With r2SCAN, we obtain for an O atom (bonded to 3 Ga; 3.52 Å from the defect) at interstitial H (charge +1; as a hydroxyl; nearest metals Ga at 2.4 Å, Ga at 2.4 Å, Ga at 2.7 Å, Ga at 2.8 Å and Ga at 3.0 Å) in a-InGaO (In:Ga = 1:2) (remark: not checked against measurements; a learned potential made the glass; includes a lasting rearrangement of the glass; without the cell's charged background, about 0.2 eV higher per unit of positive charge; with the core hole its sign may differ) an initial-state chemical shift of the O 1s binding energy from its mean in the defect-free film of 0.51 eV and an initial-state chemical shift of the O 1s XPS binding energy from the same atom's defect-free value of 0.13 eV. Calculations on an O atom (bonded to 2 In and 2 Zn; 2.94 Å from the defect) at an O vacancy holding one H (charge -1; as H on metal; the missing O was bonded to 3 In and 1 Ga; nearest metals In at 1.6 Å, In at 1.7 Å, In at 2.5 Å, In at 3.3 Å and In at 3.4 Å) in amorphous InGaZnO_x (In/Ga/Zn molar ratio 4/1/1) with r2SCAN (remark: not checked against measurements; a learned potential made the glass; it may ionize in a larger cell; metals trap two of the electrons, and in HSE06 such forms are almost never as stable as charge +1; without the cell's charged background, about 0.2 eV higher per unit of positive charge; with the core hole its sign may differ) yield an initial-state chemical shift of the O 1s binding energy from its mean in the defect-free film of -0.23 eV and an initial-state chemical shift of the O 1s XPS binding energy from the same atom's defect-free value of -0.20 eV.